First-principles data

According to DFT (r2SCAN), a Zn atom (bonded to 4 O; 3.97 Å from the defect) at interstitial H (charge +1; as a hydroxyl; nearest metals Zn at 2.4 Å, Zn at 2.5 Å, In at 2.8 Å, Ga at 3.0 Å and In at 3.1 Å) in In-Ga-Zn oxide (amorphous, 2:1:2 metal atomic ratio) (remark: such values missed their lab check; a learned potential made the glass; the sign means little, as η is near 1) has a ⁶⁷Zn quadrupolar coupling constant C_Q of -27.7 MHz and a quadrupole asymmetry parameter η of 0.91.

According to HSE06 on r2SCAN geometries, an O atom (bonded to 1 In, 1 Ga and 2 Zn at 1.91 to 2.41 Å) in a-InGaZnO4 at a low density of 5.53 g/cm³ (quenched structure 6, no defects) (remark: such values missed their lab check; a learned potential made the glass) has a ¹⁷O quadrupolar coupling constant C_Q of 2.82 MHz.

According to LAK on r2SCAN geometries, a Zn atom (bonded to 4 O and 1 H; to 5 O without the defect; 1.77 Å from the defect) at an O vacancy holding one H (charge -1; as H on metal; the missing O was bonded to 4 Zn; nearest metals Zn at 1.9 Å, Zn at 2.1 Å, Zn at 2.1 Å, Zn at 2.8 Å and Zn at 3.0 Å) in In-Ga-Zn oxide (amorphous, 1:1:4 metal atomic ratio) (remark: such values missed their lab check; a learned potential made the glass; it may ionize in a larger cell; metals trap two of the electrons, and in HSE06 such forms are almost never as stable as charge +1) has a ⁶⁷Zn quadrupolar coupling constant C_Q of -14.0 MHz.

According to HISS + transition-state theory with r2SCAN prefactors, an O vacancy in amorphous In-Ga-Zn oxide (In:Ga:Zn = 1:2:1) (171-atom sample no. 4) (remark: a learned potential made the glass; not checked against measurements; corrected for the glass's own relaxation) has a diffusion activation energy of the defect (charge state +2, 100–400 °C) of 1.92 eV and a log10 D_0 (cm²/s), q = +2, 100–400 °C of -1.7.

According to transition-state theory on optB88-vdW//r2SCAN+rVV10, the reaction Mo(MeCp)(CO)2(NO) → O* + C8H7MoNO2* (Mo(MeCp)(CO)2(NO) = dicarbonyl(methylcyclopentadienyl)(nitrosyl)molybdenum) at a full inhibitor layer of (dimethylamino)trimethylsilane (bound by SiMe3(NMe2) → SiC5H14N* + ½ H2; 2.0 per nm²) on Mo(110) (clean surface) (1.54 nm² surface unit cell, gas-phase pressure of 10 Pa) (remark: not checked against measurements; from a constrained structure, not a true saddle; the inhibitors move aside, over an unknown barrier; the rate leaves out the wait in a deeper state, so may be far too fast; the top may be a constrained point on the way into the layer; with estimated vibrations) has an Arrhenius parameter E_a for the rate constant from the adsorbed state at 250 °C of 0.40 eV, a log10 of the rate constant from the adsorbed state in s⁻¹ at 250 °C of 8.2, a log10 of the backward rate constant (s⁻¹) at 250 °C of -45.1 and a log10 of the reaction probability per surface collision at 250 °C of -4.5.

At the r2SCAN-D4/SMD//B3LYP-D4 level, the breaking of the Si–H bond in SiF3-H by aqueous HF2⁻ (3 added explicit waters, c(etchant) = 1 mol/L, associative path instead of the lowest path located) (remark: this method missed its lab check; rough, as a constrained structure stands in for a saddle) shows a Gibbs energy of activation at 25 °C taken as the largest increase from the reactants or any preceding minimum of 26.4 kJ mol⁻¹.

According to RPBE on rescaled r2SCAN geometries, a suspended (010)-oriented film, 0.41 nm in thickness, of TiSi2 (titanium disilicide) (space group Fddd) (a < b < c, 6 atomic layers thick, both surfaces Si-terminated, cut 0.72 Å above the next Ti plane) (remark: partly reconstructed from the ideal cut) has a Fermi-level DOS per atom of 0.444 states/(eV atom).

At the hybrid DFT (HSE06) level, the polar Pca2₁ phase of HfO2 with 6.25 cat.% Gd and 6.25 cat.% Ta (zero stress, single Hf28Gd2Ta2O64 SQS, single domain, axis 1 ∥ long axis, axis 3 ∥ P (fluorite reference)) (remark: not checked against measurements) shows an elastic stiffness constant C11 of 358 GPa, an elastic stiffness constant C22 of 411 GPa, an elastic stiffness constant C33 of 401 GPa, an elastic stiffness constant C23 of 131 GPa, an elastic stiffness constant C13 of 103 GPa and an elastic stiffness constant C12 of 138 GPa.

At the rev-vdW-DF2 level, Al_5/h-BN monolayer (before reaction with the surface) (remark: the same calculation in r2SCAN+rVV10 missed its lab check) shows an energy of the heaped or upright form less the flat-lying form of 0.02 eV.

According to ωB97M-V/C-PCM//B3LYP-D4 with no outer waters, the aqueous equilibrium [MoO3(OH)]⁻ + C2H2O4 ⇌ [MoO2(C2O4)(OH)(H2O)]⁻ (ligand, in any protonation state: oxalate) (remark: not checked against measurements, and ωB97M-V/SMD's mean absolute error on binding constants is 8.1 log units) has a common logarithm of the reaction equilibrium constant at 25 °C of 9.7.

At the ωB97M-V/SMD//B3LYP-D4 with 12 explicit outer waters level, the aqueous species C5H2F6O2 (singlet, closed by a hydrogen bond from an acidic OH to another of its oxygens, protonated at carbonyl O; ligand, in any protonation state: hexafluoroacetylacetonate) shows an average summed intrinsic atomic orbital charge of the outer-sphere waters of -0.04 e.

At the rev-vdW-DF2 level, Ni(tmeda)Cl adsorbed on Al/Ni-terminated NiAl(110) (tmeda: tetramethylethylenediamine) (remark: this method missed its lab check; some starts fell apart, so it may be short-lived) shows a formation energy (reference states: Ni(s), CH4(g), NH3(g), HCl(g), H2(g)) of 3.56 eV.

At the DFT (r2SCAN) level, a suspended (100)-oriented film, 0.67 nm in thickness, of NbP (niobium phosphide) (space group I41md) (4 monolayers, 300 K, transport along [010], projected onto atomic spheres) shows a relative contribution of atomic layer 1 from the top (niobium and phosphorus) to the ballistic conductance of 31.9 % and a relative contribution of atomic layer 2 from the top (niobium and phosphorus) to the ballistic conductance of 18.1 %.

At the scalar-relativistic ωB97M-V level, the P + Lu system (two neutral atoms in free space) (lowest-lying state found, central collision (b = 0), energy in the centre-of-mass frame) (remark: not checked against measurements) shows a r_min at 1000 eV of 0.566 angstrom and a r_min at 3000 eV of 0.3966 angstrom.

At the DFT (r2SCAN) level, the V_Pt–N complex in PtAl2 (platinum dialuminide) (space group Fm-3m) (N in 4-fold Al coordination) shows a QTAIM atomic charge q(N) of -2.40 e and a N Bader volume of 19.6 Å³.

At the r2SCAN+rVV10 level, a Pca2_1 Hf0.5Zr0.5O2 (111) slab in vacuum (3 cation layers) (polar axis along c, alternating Hf and Zr planes, 1 OH⁻ adsorbed on the positive surface and 1 H⁺ on the negative surface per 45 Å² cell) (remark: not checked against measurements) shows a relative change in interlayer spacing from the bulk value for cation layers 1 and 2 (layer 1 at the positive face of the polarisation) of 0.6 % and a relative change in interlayer spacing from the bulk value for cation layers 2 and 3 (layer 1 at the positive face of the polarisation) of -0.6 %.

According to CCSD(T)//PBE0-D3(BJ), the gas-phase reaction YH3 + NH3 → YH2(NH2) + H2 (remark: not checked against measurements; the reactants first form a complex; the barrier from the reactants' complex may be much higher) has a one-step barrier height in enthalpy at 298 K with respect to the free reactants of -76.1 kJ mol⁻¹.

According to B3LYP-D4/C-PCM, the first saddle point on the reaction path for Si–O bond breaking by water with H3PO4 assistance in the water-solvated SiO2 model cluster Si(OSiH3)2Cl-OSiH3 (3 further explicit waters, etchant at 1 mol/L, associative path; at this point: Si-O forms) has a Si–O distance to the leaving group of 1.610 angstrom, an imag. freq. (abs. value) of 136 cm^-1, a forming Si–O bond distance of 2.276 angstrom and a ∠(forming bond, bond to LG) of 80 deg.

According to transition-state theory on ωB97M(2)//PBE0-D3(BJ), the gas-phase reaction Bi(NEtMe)3 + NH3 → Bi(NH2)(NEtMe)2 + HNEtMe (remark: not checked against measurements; the barrier from the reactants' complex may be much higher) has a log10 k_eff (s⁻¹) per molecule at 100 Pa co-reactant pressure and 200 °C of -4.9, a log10 k_eff (s⁻¹) per molecule at 100 Pa co-reactant pressure and 300 °C of -3.6 and a log10 k_eff (s⁻¹) per molecule at 100 Pa co-reactant pressure and 400 °C of -2.7.

At the r2SCAN-D4//PBE0-D3(BJ) level, the gas-phase reaction HfCp2(OiPr)2 → HfCp2H(OiPr) + Me2CO (remark: not checked against measurements) shows a one-step enthalpic barrier at 298 K of 202.6 kJ mol⁻¹.

At the ωB97M-V//ωB97X-D3(BJ) level, gaseous Al(nPr) (name: propylaluminium) (remark: not checked against measurements) shows a first adiabatic ionization energy of 7.29 eV.

According to RPBE ΔSCF on r2SCAN+rVV10 geometries, a surface Al atom (bonded to 6 Ru and 4 Al, and to Ru of the adsorbate; level with the adsorbate-free surface's top heavy atom; one of 2 alike) beside intact adsorbed (2,4-dimethylpentadienyl)(ethylcyclopentadienyl)ruthenium on clean RuAl(110) (surface coverage 1.00 nm⁻²) (remark: its lab check passed, but had no case like this; partly dissociated, with a bond stretched by over 18%) has an Al 2p3/2 BE shift from the substrate signal of 0.08 eV.

At the CCSD(T)//ωB97X-D3(BJ) level, the dissociation of SiOF(OH) into SiO(OH) and F in the gas phase (remark: not checked against measurements) shows a ΔE_diss(0 K) of 6.36 eV.

At the r2SCAN-D4/SMD//B3LYP-D4 level, the aqueous cleavage of the Ga-O bond of Ga(OH)2(H2O)-OSn(OH)3 (a cluster model of an oxide of In, Ga, Zn or Sn, such as IGZO or ITO) by oxalic acid (with 3 extra explicit water molecules and 1 M etchant, route where the new group first attaches to the metal) (remark: this method missed its lab check; the change with temperature is unreliable; the metal has fewer neighbors than in many solids, so may react far more easily than its film; the metal may hold too few waters; ωB97M-V's barriers on metals are below measured ones; forms with a further bridge, which can be much lower, were left out) shows a log10 of the Eyring rate constant per bond (s⁻¹) at 80 °C and 1 M etchant of 3.2.